With LAK on r2SCAN geometries, we obtain for a Zn atom (bonded to 4 O; 2.38 Å from the defect) at interstitial H (charge -1; as a hydroxyl; nearest metals Zn at 2.4 Å, In at 2.6 Å, In at 2.6 Å, In at 2.9 Å and Zn at 3.2 Å) in amorphous InGaZnO4 of low density (4.75 g/cm³) (remark: such values missed their lab check; a learned potential made the glass; it may ionize in a larger cell; metals trap two of the electrons, and in HSE06 such forms are almost never as stable as charge +1) a ⁶⁷Zn C_Q of 19.0 MHz.
Calculations on Pca2₁ HfO2 with In on 3.12% and Ta on 3.12% of the cation sites (zero stress, one Hf30InTaO64 special quasirandom structure (SQS)) with DFT-LDA (remark: not checked against measurements) yield a unit-cell dimension a of 5.183 Å, a b-axis lattice parameter of 4.976 Å and a lattice constant c of 4.999 Å.
Calculations on an inhibitor layer of hexafluoroacetylacetone (enol) (bound by Hhfac → C5HO2F6* + ½ H2) on bare Ru(0001) (1.57 nm² cell) with r2SCAN+rVV10 (remark: this method missed its lab check on layers' densities and losses) yield a differential adsorption reaction energy per molecule, 0 → 0.6 molecules/nm² (negative = exothermic) of -2.53 eV, a differential adsorption reaction energy per molecule, 0.6 → 1.3 molecules/nm² (negative = exothermic) of -2.64 eV, a differential adsorption reaction energy per molecule, 1.3 → 1.9 molecules/nm² (negative = exothermic) of -2.46 eV, a differential adsorption reaction energy per molecule, 1.9 → 2.5 molecules/nm² (negative = exothermic) of -1.28 eV and a differential adsorption reaction energy per molecule, 2.5 → 3.2 molecules/nm² (negative = exothermic) of 0.85 eV.
With r2SCAN+rVV10, we obtain for a full inhibitor layer of (3-aminopropyl)triethoxysilane (bound by APTES + H* → SiC7H18NO2* + C2H6O) on methylated a-SiO2 (SiOCH model) with 2.8 Si-CH3 and 1.4 OH per nm² (1.45 nm² periodic slab, molecular surface concentration 0.7 nm⁻²) (remark: another form might fill its gaps; one patch of a glass that a learned potential made; the slab may have a lower form; this layer may not form) an average length of the Si–O bonds anchoring the molecules to the surface of 1.64 Å, a mean Bader charge of the largest adsorbed fragment of a molecule of 0.86 e and a shift in the slab cell's dipole moment on inhibitor coverage, relative to the uninhibited surface (positive end towards vacuum counted as positive) of -0.19 e Å.